First-principles data

r2SCAN+rVV10 gives monoclinic P21/c HfO2 with 12.5% cation-site Dy doping and 3.12% of O sites vacant for charge compensation (stress-free, Hf28Dy4O62 SQS supercell, one configuration) a mean Born charge of dysprosium of 3.92 e, a mean Born charge of hafnium of 5.07 e and a mean Born charge of oxygen of -2.54 e.

r2SCAN+rVV10 predicts that polar orthorhombic (Pca21) HfO2 with Dy on 18.8% of the cation sites and compensating vacancies on 4.69% of the O sites (stress-free, one quasi-random Hf26Dy6O61 cell) (remark: the polar phase is strongly distorted) has a mean Born charge of dysprosium of 3.97 e, a mean Born charge of hafnium of 5.13 e and a mean Born charge of oxygen of -2.58 e.

r2SCAN+rVV10 gives monoclinic (P21/c) ZrO2 with Dy on 12.5% of the cation sites and compensating vacancies on 3.12% of the O sites (stress-free, one quasi-random Zr28Dy4O62 cell) a mean Born charge of dysprosium of 3.96 e, a mean Born charge of zirconium of 5.23 e and a mean Born charge of oxygen of -2.62 e.